formula, system, functional, remark, ⁶⁷Zn quadrupolar coupling constant C_Q [MHz]
amorphous InGaZnO₄ quenched at 3 K/ps, "Zn atom (bonded to 4 O at 1.94 to 2.09 Å), pristine, quenched model 7", r2SCAN with semicore states, "such values missed their lab check; a learned potential made the glass; the sign means little, as η is near 1", 18.4